Cs4Au2Cu2TeSe2S (space group P1, triclinic) by vdW-DF-cx -> E_mix (ref. Cs2AuCuTeSe and Cs2AuCuSeS, both Cm) 3.786 meV/atom